Calculated properties

Mo₂SSe₂Te [Pm], -1% biaxial strain in the (001) plane | HSE06+D3 | lowest optical phonon frequency at Γ (imaginary shown as negative) 111.1 cm⁻¹
TaWV₂P₄ [Fmm2] | GGA-PBEsol | volume per atom 14 Å³ per atom
CuPtO₃ [R3̄] | GGA-PBEsol | volume per atom 11 Å³ per atom
Sr₅MgS₆ [C2/m], -2.4% uniaxial strain along [010] | DD-r2SCANH | theoretical minimum direct band gap 4.801 eV
Lu₂Si₂O₇ (lutetium disilicate) [P2₁/c] | HSE06+BSE | BSE refractive index at 589 nm 1.835; vs measured: Lu2Si2O7 (C2/m): refractive index = 1.74 (Ce-doped)
GaAl₂As₃ [C222₁] | LDA | hole eff. mass (directional harmonic avg.) 0.172 mₑ
Hf2ZrTiS4Se4 [C2/m] | LDA | volume per atom 21 Å³ per atom
MgGeO3 [C2/m] | r²SCAN | enthalpy of formation -2.4 eV/atom; vs measured: MgGeO3 (phase not stated): formation enthalpy = -1208.3 kJ/mol (298 K)
Sr₂SbBr [R3̄m] | r²SCAN | static dielectric constant κ 13
ordered Ta₀.₂₅Nb₀.₇₅B [Cm] | HSE06 | lowest optical phonon frequency at Γ (imaginary shown as negative) 183.1 cm⁻¹
SnHfO₄ [Pmn2₁] | GGA-PBEsol | volume per atom 12 Å³ per atom
RbKPtF₆ [P312] | SevenNet-0 (machine-learned potential) | enthalpy of formation -2.1 eV/atom
YPdHgGe₂ [F222] | PET-OMat-S (machine-learned potential) | maximum phonon frequency at Γ (simulation cell) 259.8 cm⁻¹
KClF₆ [R3̄], +2.25% uniaxial strain along [11-20] | SevenNet-l3i5 (machine-learned potential) (remark: doubtful) | strain energy 0.473 meV/atom | σ (uniaxial, tension positive) 0.440 GPa
In₂Al₂SbAs₃ [P4̄m2], +1.5% uniaxial strain along [001] | MACE-MPA-0 (machine-learned potential) | volume per atom 28 Å³ per atom
BaSrCu₂Ga₂ [P3̄m1], on the lattice of BaSrPd2Ga2 | GGA-PBEsol | theoretical band gap 0.0 eV
TiVMoRuN₂ [C2] | HSE06 | theoretical band gap 0.0 eV
MgZn₂Cd₃Se₃Te₃ [Cm] | r²SCAN | enthalpy of formation -0.7 eV/atom
Nb4N5 [I4/m], -0.75% uniaxial strain along [100] | MACE-MPA-0 (machine-learned potential) (remark: without LO-TO splitting) | highest Γ-point phonon frequency 519 cm⁻¹
Sr2CuS3 [Immm], on the lattice of Ba2CuS3 | HSE06 | density of states N(E) averaged over approximately EF ± 0.2 eV 0.101 states/eV per atom
Y₂In₂S [R3̄m], +2% biaxial strain in the (0001) plane, other dimensions held | r²SCAN | average nearest-neighbor distance 2.775 Å | shortest Y–X distance (X in the first shell) 2.733 Å | longest Y bond length in the first coordination shell 2.733 Å
ordered MgS₀.₈Te₀.₂ [I4̄m2], +2.25% biaxial strain in the (001) plane | SevenNet-0 (machine-learned potential) | lowest optical phonon frequency at Γ (imaginary shown as negative) 53.44 cm⁻¹
Ir₂PdZn₃ [Cmmm] | r2SCAN+rVV10 | density of states N(E) averaged over approximately EF ± 0.2 eV 0.388 states/eV per atom
Zr₃Te₃SSe₂ [Cm] | rVV10 | density of states N(E) averaged over approximately EF ± 0.4 eV 0.270 states/eV per atom | Voigt–Reuss–Hill shear modulus 18.47 GPa | E_Hill 45.71 GPa | maximum phonon frequency at Γ (simulation cell) 274.1 cm⁻¹ | Zr₃S₄Se₂–Zr₃Te₄Se₂ mixing energy (Cm endmembers as reference) 9.728 meV/atom | Poisson's ratio (Voigt–Reuss–Hill average) 0.237